Simulation summary

r2SCAN+rVV10 predicts that the reaction MoOCl3* + H2 → MoHCl3(OH)* on Cu2O(100) with 5.6 bridging OH per nm² (a model of copper's native oxide), carrying the product of O-H* + MoOCl4 → O-MoOCl3* + HCl (1.43 nm² cell) (remark: the precursor's own reaction is doubtful) has a d_H-O (new bond, product state) of 0.97 Å and a d_Mo-H (new bond, product state) of 1.67 Å.
r2SCAN+rVV10 predicts that the reaction Ru(cymene)(chd) → C16H21Ru* + H* (by C-H scission, and then H2O leaves to the gas, taking the surface's OH with it; Ru(cymene)(chd) = (1,3-cyclohexadiene)(p-cymene)ruthenium) on native cobalt oxide, modelled as wurtzite CoO(0001) with 5.7 bridging OH/nm² (A = 1.40 nm² per cell) has a d_H-O (new bond, product state) of 0.97 Å and a d_C-Co (new bond, product state) of 2.04 Å.
r2SCAN+rVV10 gives the reaction MoOF3* + H2 → MoHF3(OH)* on product state of O-H* + MoOF4 → O-MoOF3* + HF on hydroxylated monoclinic ZrO2(-111) (4.5 bridging OH nm⁻²) (A = 1.33 nm² per cell) a d_H-O (new bond, product state) of 0.96 Å and a d_Mo-H (new bond, product state) of 1.68 Å.
r2SCAN+rVV10 gives the reaction C10H23Si* + H2 → C10H24Si + H* at a full inhibitor layer of (dimethylamino)dimethyl(octyl)silane (bound by SiMe2(nOct)(NMe2) + H* → SiC10H23* + C2H7N; 2.8 per nm²) on a-SiO2 with a surface OH coverage of 4.1 per nm² (A = 1.45 nm² per cell) (remark: one patch of a glass that a learned potential made; the reference surface relaxed to a lower form; the slab has a lower form) a d_H-O (new bond, product state) of 0.96 Å.
r2SCAN+rVV10 predicts that the reaction N-H* + RuO4 → N-RuO3(OH)* on β-phase Si3N4 (0001) facet with areal densities [Cl] = 6.0 nm⁻² and [NH] = 6.0 nm⁻² (A = 1.50 nm² per cell) has a d_H-O (new bond, product state) of 0.98 Å and a d_Ru-N (new bond, product state) of 2.37 Å.
r2SCAN+rVV10 predicts that the reaction C4H9S* → C4H8 + S* + H* at a full inhibitor layer of butanethiol (bound by BuSH → C4H9S* + ½ H2; 5.0 per nm²) on Mo(110), with half a layer of O in threefold hollows (2×1) (1.82 nm² cell) has a d_H-O (new bond, product state) of 0.96 Å.
r2SCAN+rVV10 gives the reaction RuCpEt(CO)2 → C9H9O2Ru* + H* (by C-H scission; RuCpEt(CO)2 = dicarbonyl(cyclopentadienyl)(ethyl)ruthenium) on disordered RuO2 layer on Ru(0001), with 3.8 OH per nm² (a model of ruthenium's native oxide) (1.57 nm² cell) (remark: one patch of a glass that a learned potential made) a d_H-O (new bond, product state) of 0.98 Å.
r2SCAN+rVV10 gives the reaction Mo(MeCp)(CO)(NO)* + H2 → MoH(MeCp)(CO)(NO)* + H* (with that H on an atom that held the fragment, with further changes of bonds) on amorphous MoO3 with 4.1 OH per nm² (a model of molybdenum's native oxide), carrying the product of Mo(MeCp)(CO)2(NO) → Mo(MeCp)(CO)(NO)* + CO (1.46 nm² cell) (remark: one patch of a glass that a learned potential made; other bonds change too; the precursor's own reaction is doubtful) a d_H-O (new bond, product state) of 1.00 Å and a d_Mo-H (new bond, product state) of 1.87 Å.
r2SCAN+rVV10 gives the reaction C4H9S* → C4H8 + S* + H* at a full inhibitor layer of butanethiol (bound by BuSH → C4H9S* + H*; 0.8 per nm²) on clean a-HfO2 surface (A = 1.19 nm² per cell) (remark: one patch of a glass that a learned potential made) a d_H-O (new bond, product state) of 0.96 Å.
r2SCAN+rVV10 gives the reaction Ru(EtCp)* + H2 → RuH(EtCp)* + H* (with that H on an atom that held the fragment) on TiN(111), with a full layer of O in the places of the next N, and H on one O in three, carrying the product of O-H* + Ru(EtCp)(NC4H4) → O-Ru(EtCp)* + pyrrole (A = 0.93 nm² per cell) (remark: the precursor's own reaction is doubtful) a d_H-O (new bond, product state) of 1.05 Å and a d_Ru-H (new bond, product state) of 1.66 Å.
r2SCAN+rVV10 gives the reaction Mo(PhEt)(PhEt·H)* + H2 → MoH(PhEt)(PhEt·H)* + H* (with that H on an atom that held the fragment) on amorphous TiO2 with 4.1 OH per nm², carrying the product of O-H* + Mo(PhEt)2 → O-Mo(PhEt)(PhEt·H)* (1.46 nm² cell) (remark: a product has no bond to the surface, and might desorb; one patch of a glass that a learned potential made; other bonds change too; the precursor's own reaction is doubtful) a d_H-O (new bond, product state) of 0.99 Å and a d_Mo-H (new bond, product state) of 1.71 Å.
r2SCAN+rVV10 predicts that the reaction MoH2(C5H5)* + H2 → MoH3(C5H5)* + H* (with that H on an atom that held the fragment) on amorphous Al2O3 with 7.2 OH per nm², carrying the product of O-H* + MoCp2H2 → O-MoH2(C5H5)* + CpH (A = 1.11 nm² per cell) (remark: one patch of a glass that a learned potential made; the slab has a lower form) has a d_H-O (new bond, product state) of 0.96 Å and a d_Mo-H (new bond, product state) of 1.73 Å.
r2SCAN+rVV10 gives the reaction Ru(dmpd)* + H2 → RuH(dmpd)* + H* (with that H on an atom that held the fragment) on O-Ru(dmpd)*-decorated amorphous Ta2O5 (4.7 OH per nm²), made by O-H* + Ru(dmpd)2 → O-Ru(dmpd)* + Hdmpd (A = 1.27 nm² per cell) (remark: one patch of a glass that a learned potential made; the precursor's own reaction is doubtful; the slab has a lower form) a d_H-O (new bond, product state) of 0.96 Å and a d_Ru-H (new bond, product state) of 1.65 Å.
r2SCAN+rVV10 gives the reaction Si-H* + MoO2(acac)2 → Si-(MoO2(acac)2·H)* (MoO2(acac)2 = bis(acetylacetonato)dioxomolybdenum) on H-terminated Si(100)-(2×1), one H per surface dimer atom (A = 2.36 nm² per cell) (remark: the path was followed in a higher electronic state) a d_H-O (new bond, product state) of 0.97 Å and a d_O-Si (new bond, product state) of 1.62 Å.